DFT results

Q: What does r²SCAN+rVV10 with HSE06 band edges give for hexagonal Pt2B(0001) deposited on cubic CaS(100) (remark: this method failed a lab check: a barrier's change between two metals on one substrate)?
A: The Schottky barrier Φn is 0.853 eV and the Schottky barrier Φp is 2.54 eV.

Q: What does r²SCAN+rVV10 with HSE06 band edges give for cubic YH2(110) deposited on hexagonal GaN(11-20), coincidence cell 3 (remark: this method failed a lab check: a barrier's change between two metals on one substrate)?
A: The Schottky barrier Φn is 0.754 eV and the Schottky barrier Φp is 2.45 eV.

Task: estimate the r²SCAN+rVV10 with HSE06 band edges result for hexagonal LaZn5(11-21) deposited on cubic BeS(100) (remark: this method failed a lab check: a barrier's change between two metals on one substrate).
Answer: Schottky barrier Φn 1.76 eV and Schottky barrier Φp 2.32 eV

Task: estimate the r²SCAN+rVV10 with HSE06 band edges result for hexagonal NbN(10-10) deposited on cubic NaH(100) (remark: this method failed a lab check: a barrier's change between two metals on one substrate).
Answer: Schottky barrier Φn 3.52 eV and Schottky barrier Φp 1.37 eV

Task: estimate the r²SCAN+rVV10 with HSE06 band edges result for Ta(111)/1L MoS2 (remark: the sheet didn't stay whole; this method failed a lab check: a barrier's change between two contacts, against spectra).
Answer: Schottky barrier Φn 0.610 eV and Schottky barrier Φp 1.47 eV

Q: What does r²SCAN+rVV10 with HSE06 band edges give for Fm-3m Ac(111) on Fd-3m Si(111) (remark: this method failed a lab check: a barrier's change between two metals on one substrate)?
A: The Schottky barrier Φn is 0.389 eV and the Schottky barrier Φp is 0.727 eV.

Q: What does r²SCAN+rVV10 with HSE06 band edges give for cubic LaMg3(100) deposited on cubic CaO(100), coincidence cell 2 (remark: this method failed a lab check: a barrier's change between two metals on one substrate)?
A: The Schottky barrier Φn is 1.28 eV and the Schottky barrier Φp is 4.03 eV.

Q: What does r²SCAN with HSE06 band edges give for Li on top of GaP(110) (remark: this method failed a lab check: a barrier's change between two contacts on one III–V crystal; this method failed a lab check: a barrier's change between two nitrides or other such compounds on Si or Ge)?
A: The Schottky barrier Φn is 0.241 eV and the Schottky barrier Φp is 1.99 eV.

Task: estimate the r²SCAN with HSE06 band edges result for Tb on top of InAs(100) (remark: this method failed a lab check: a barrier's change between two contacts on one III–V crystal; this method failed a lab check: a barrier's change between two nitrides or other such compounds on Si or Ge; 4f levels left out).
Answer: Schottky barrier Φn -0.689 eV and Schottky barrier Φp 0.938 eV

Q: What does r²SCAN+rVV10 with HSE06 band edges give for Pm-3m AuZn(110) on F-43m AlSb(110) (remark: this method failed a lab check: a barrier's change between two metals on one substrate)?
A: The Schottky barrier Φn is 0.916 eV and the Schottky barrier Φp is 0.638 eV.

Task: estimate the r²SCAN+rVV10 with HSE06 band edges result for orthorhombic Nb2B3(010) deposited on rhombohedral RbTmO2(10-14) (remark: this method failed a lab check: a barrier's change between two metals on one substrate; 4f levels left out).
Answer: Schottky barrier Φn 0.853 eV and Schottky barrier Φp 4.26 eV

Q: What does r²SCAN+rVV10 with HSE06 band edges give for orthorhombic RuB2(001) deposited on cubic ZnS(110), coincidence cell 2 (remark: this method failed a lab check: a barrier's change between two metals on one substrate)?
A: The Schottky barrier Φn is 1.38 eV and the Schottky barrier Φp is 2.02 eV.

Task: estimate the r²SCAN+rVV10 with HSE06 band edges result for orthorhombic RuB2(001) deposited on monoclinic AlNbO4(20-1) (remark: this method failed a lab check: a barrier's change between two metals on one substrate).
Answer: Schottky barrier Φn 1.96 eV and Schottky barrier Φp 3.16 eV

Q: What does r²SCAN+rVV10 with HSE06 band edges give for cubic Co2MnSi(110) deposited on orthorhombic SrHfO3(001) (remark: this method failed a lab check: a barrier's change between two metals on one substrate)?
A: The Schottky barrier Φn is 1.88 eV and the Schottky barrier Φp is 3.86 eV.

Q: What does r²SCAN+rVV10 with HSE06 band edges give for P4/mmm BaNb7O9(001) on Fm-3m SrO(100) (remark: this method failed a lab check: a barrier's change between two metals on one substrate)?
A: The Schottky barrier Φn is 1.35 eV and the Schottky barrier Φp is 3.43 eV.

Task: estimate the r²SCAN with HSE06 band edges result for YSi on ZnSe(110) (remark: this method failed a lab check: a barrier's change between two contacts on one III–V crystal; this method failed a lab check: a barrier's change between two nitrides or other such compounds on Si or Ge).
Answer: Schottky barrier Φn 0.119 eV and Schottky barrier Φp 2.17 eV

Q: What does r²SCAN+rVV10 with HSE06 band edges give for cubic PrPt2(100) deposited on tetragonal SrHBr(001) (remark: this method failed a lab check: a barrier's change between two metals on one substrate; 4f levels left out)?
A: The Schottky barrier Φn is 1.54 eV and the Schottky barrier Φp is 3.24 eV.

Q: What does r²SCAN+rVV10 with HSE06 band edges give for I4/mmm NbGa3(101) on Fm-3m CaO(100), fit 2 (remark: this method failed a lab check: a barrier's change between two metals on one substrate)?
A: The Schottky barrier Φn is 2.24 eV and the Schottky barrier Φp is 3.07 eV.

Task: estimate the r²SCAN+rVV10 with HSE06 band edges result for cubic Ag(100) deposited on cubic NaBr(100) (remark: this method failed a lab check: a barrier's change between two metals on one substrate).
Answer: Schottky barrier Φn 1.93 eV and Schottky barrier Φp 3.40 eV

Task: estimate the r²SCAN+rVV10 with HSE06 band edges result for tetragonal Ta4N5(001) deposited on hexagonal AlN(10-10) (remark: this method failed a lab check: a barrier's change between two metals on one substrate).
Answer: Schottky barrier Φn 2.18 eV and Schottky barrier Φp 3.46 eV

Q: What does r²SCAN with HSE06 band edges give for Ti3SiC2 on top of InP(100) (remark: this method failed a lab check: a barrier's change between two contacts on one III–V crystal; this method failed a lab check: a barrier's change between two nitrides or other such compounds on Si or Ge)?
A: The Schottky barrier Φn is 0.149 eV and the Schottky barrier Φp is 1.19 eV.

Task: estimate the r²SCAN+rVV10 with HSE06 band edges result for P63/mmc TaS2(0001) on Fm-3m BaO(100) (remark: this method failed a lab check: a barrier's change between two metals on one substrate).
Answer: Schottky barrier Φn 2.55 eV and Schottky barrier Φp 0.681 eV

Q: What does r²SCAN+rVV10 with HSE06 band edges give for tetragonal In(110) deposited on hexagonal PbI2(0001) (remark: this method failed a lab check: a barrier's change between two metals on one substrate)?
A: The Schottky barrier Φn is -0.251 eV and the Schottky barrier Φp is 2.45 eV.

Q: What does r²SCAN+rVV10 with HSE06 band edges give for Imm2 Cu2GeTe3(121) on P63/mmc Na3Sb(0001), fit 2 (remark: this method failed a lab check: a barrier's change between two metals on one substrate)?
A: The Schottky barrier Φn is 0.715 eV and the Schottky barrier Φp is 0.173 eV.

Task: estimate the r²SCAN+rVV10 with HSE06 band edges result for cubic TbHg(110) deposited on cubic MgO(100), coincidence cell 2 (remark: this method failed a lab check: a barrier's change between two metals on one substrate; 4f levels left out).
Answer: Schottky barrier Φn 1.95 eV and Schottky barrier Φp 4.75 eV

Q: What does r²SCAN+rVV10 with HSE06 band edges give for cubic Nb(110) deposited on cubic MgO(100), coincidence cell 2 (remark: this method failed a lab check: a barrier's change between two metals on one substrate)?
A: The Schottky barrier Φn is 2.60 eV and the Schottky barrier Φp is 4.09 eV.

Task: estimate the r²SCAN+rVV10 with HSE06 band edges result for cubic ScNi2(100) deposited on HfO2(100) [Pca21] (remark: this method failed a lab check: a barrier's change between two metals on one substrate).
Answer: Schottky barrier Φn 1.61 eV and Schottky barrier Φp 4.43 eV

Task: estimate the r²SCAN with HSE06 band edges result for RuO2 on top of Ge(110) (remark: this method failed a lab check: a barrier's change between two nitrides or other such compounds on Si or Ge).
Answer: Schottky barrier Φn 0.575 eV and Schottky barrier Φp 0.0780 eV

Q: What does r²SCAN+rVV10 with HSE06 band edges give for cubic TaIr3(100) deposited on orthorhombic CaZrO3(010) (remark: this method failed a lab check: a barrier's change between two metals on one substrate)?
A: The Schottky barrier Φn is 2.08 eV and the Schottky barrier Φp is 3.56 eV.

Task: estimate the r²SCAN+rVV10 with HSE06 band edges result for cubic Al(110) deposited on trigonal Li2ZrF6(10-10) (remark: this method failed a lab check: a barrier's change between two metals on one substrate).
Answer: Schottky barrier Φn 2.21 eV and Schottky barrier Φp 6.77 eV

Q: What does r²SCAN+rVV10 with HSE06 band edges give for a film of Cu(001) on HfO2(101) (tetragonal zirconia type)?
A: The Schottky barrier Φn is 2.19 eV.

Q: What does r²SCAN+rVV10 with HSE06 band edges give for Ga(010)/1L PtSe2 (remark: this method failed a lab check: a barrier's change between two contacts, against spectra)?
A: The Schottky barrier Φn is 0.881 eV and the Schottky barrier Φp is 0.861 eV.